Computed values

We ran r²SCAN on Na2Li2Cu2Se3 (I4mm) and found that its r2SCAN electronic dielectric constant is 5.68.

When cubic Mg<sub>2</sub>Si is calculated with HSE06, of the electrons alone, at long wavelengths, the refractive index anisotropy (Δn) is 0.000 and the n is 3.590. In experiments on Mg2Si (Fm-3m), the refractive index is 4 (at 550 nm, approximate value).

We ran r²SCAN on Al<sub>2</sub>Gd<sub>2</sub>CaO<sub>7</sub> (I4/mmm, no. 139) and found that its formation enthalpy is -3.50 eV atom⁻¹.

We ran r2SCAN+rVV10 with independent particles and HSE06's gap, where absorption reaches 1 per μm on AuK<sub>5</sub>As<sub>2</sub> (P6<sub>3</sub>/mmc, no. 194) (remark: 0.52 eV above the gap) and found that its photon energy at α = 1 × 10⁴ cm⁻¹ is 1.58 eV.

We ran r²SCAN on PbFCl-type SrBrF and found that its formation enthalpy is -3.39 eV atom⁻¹.

When Nb<sub>2</sub>BiLaO<sub>8</sub> (C2, no. 5) is calculated with r²SCAN (remark: without LO-TO splitting), the top zone-centre optical mode is 776 cm⁻¹.

We ran r2SCAN+rVV10 on Au<sub>2</sub>LiI<sub>3</sub> (Fmmm, no. 69) and found that its formation enthalpy is -0.41 eV atom⁻¹.

We ran PBEsol on AlGa<sub>2</sub>Nb (I-4m2, no. 119) and found that its net magnetization is 0.00 Bohr magnetons per atom.

We ran r²SCAN on BaAlSiBi (I4/mmm, no. 139) and found that its crystal density is 5.75 g/cc, its energy relative to competing phases is 90 meV/atom, its cohesive energy of the solid is 3.63 eV atom⁻¹ and its density of states at the Fermi energy is 0.20 per eV per atom.

When SnMgN<sub>2</sub> (P-4m2, no. 115) is calculated with HSE06, the V/N is 13.8 Å3/atom.

When Li<sub>2</sub>Si<sub>7</sub>O<sub>15</sub> (Aem2, no. 39) is calculated with r2SCAN+rVV10, the crystal density is 2.36 g/cc, the energy relative to competing phases is 23 meV/atom and the cohesive energy of the solid is 6.28 eV atom⁻¹.

When CsBrCl<sub>4</sub> (P-1, no. 2) is calculated with r2SCAN+rVV10 with independent particles and HSE06's gap, the high-frequency dielectric constant ε<sub>∞</sub> in the independent-particle approximation is 3.84, the ν<sub>d</sub> is 12.6, the polarization-dependent absorption edge shift is 3.91 eV and the α(589 nm) is 0.00 per μm.

When Bi<sub>4</sub>Ba<sub>3</sub>Li<sub>4</sub> (Immm, no. 71) is calculated with r2SCAN+rVV10, the net magnetization is 0.00 Bohr magnetons per atom.

We ran r²SCAN on LiCoSe2 (P-3m1) and found that its formation enthalpy is -0.73 eV atom⁻¹.

When CaCsSb (P4/nmm, no. 129) (temperature: 1200) is calculated with PET-MAD, the mean linear thermal expansion coefficient from 300 to 1200 K by molecular dynamics with a universal interatomic potential is 23.5 ppm/K and the difference between the highest and lowest axial thermal expansion coefficients over 300–1200 K from molecular dynamics with a universal machine-learning potential is 2.8 ppm/K.

When NbLiCl<sub>6</sub> (R-3, no. 148) (temperature: 900, bands: hse06, carriers: holes, doping: 19) is calculated with r2SCAN's bands fitted to HSE06's (with spin-orbit coupling), the bandgap of the input band structure (HSE06 with SOC) is 3.09 eV.

We ran r²SCAN on ZrTa2NbB4 (Pmm2) and found that its crystal density is 10.36 g/cc, its energy relative to competing phases is 26 meV/atom, its cohesive energy of the solid is 7.43 eV atom⁻¹ and its density of states at the Fermi energy is 0.23 per eV per atom.

We ran PBEsol on LuLa<sub>7</sub> (P-6m2, no. 187) and found that its average linear CTE at 300 K from full quasi-harmonic PBEsol calculations is 7.5 ppm/K and its fraction of the positive thermal expansion canceled by negative-Grüneisen modes at 300 K (PBEsol) is 18 %.

When MoZrK<sub>2</sub>O<sub>6</sub> (Fm-3m, no. 225) is calculated with r2SCAN, of the electrons alone, at long wavelengths, the n is 2.353 and the refractive index anisotropy (Δn) is 0.000.

We ran PBE on KZnAl3Ge (Cmcm) and found that its crystal density is 3.00 g/cc, its energy relative to competing phases is 76 meV/atom, its cohesive energy of the solid is 2.70 eV atom⁻¹ and its density of states at the Fermi energy is 0.26 per eV per atom.

When In<sub>3</sub>ZrSiTe (P4/nmm, no. 129) is calculated with r²SCAN, the V/N is 24.4 Å3/atom.

We ran r2SCAN+rVV10 on CdHg<sub>2</sub>Br<sub>6</sub> (C222, no. 21) and found that its net magnetization is 0.00 Bohr magnetons per atom.

When Au<sub>2</sub>BaNaSb<sub>2</sub> (P-3m1, no. 164) is calculated with r2SCAN+rVV10, the calculated energy band gap is 0.00 eV.

When K<sub>2</sub>SeS<sub>4</sub> (C2/m, no. 12) is calculated with r2SCAN+rVV10 (remark: without LO-TO splitting), the top zone-centre optical mode is 489 cm⁻¹.

We ran r2SCAN+rVV10 on LuSeCl (Pmmn) and found that its conduction-band effective mass is 1.05 m0.

We ran r2SCAN+rVV10 on RbLuHgSe3 (Cmcm) and found that its static ε<sub>r</sub> is 13.7.

We ran r²SCAN on BePtSi<sub>3</sub> (P3m1, no. 156) and found that its net magnetization is 0.00 Bohr magnetons per atom.

When NaNbSe2 (P63/mmc) is calculated with r2SCAN+rVV10, at 0 K, by one route, the P<sub>sp</sub> is 0.0 μC/cm2.

We ran r2SCAN+rVV10 on Nb<sub>10</sub>O<sub>23</sub>I<sub>4</sub> (Cmm2, no. 35) and found that its formation enthalpy is -2.60 eV atom⁻¹.

We ran r2SCAN+rVV10 on IrLa<sub>2</sub>I (R-3m, no. 166) and found that its crystal density is 7.81 g/cc, its energy relative to competing phases is 29 meV/atom, its cohesive energy of the solid is 5.58 eV atom⁻¹ and its density of states at the Fermi energy is 0.37 per eV per atom.

We ran PBEsol on AuMgSc<sub>2</sub> (Fm-3m, no. 225) and found that its crystal density is 6.47 g/cc and its density of states at the Fermi energy is 0.86 per eV per atom.

When Ca<sub>3</sub>CoC<sub>3</sub>N<sub>3</sub> (R-3c, no. 167) is calculated with r²SCAN, the crystal density is 2.78 g/cc, the energy relative to competing phases is 92 meV/atom and the cohesive energy of the solid is 5.45 eV atom⁻¹.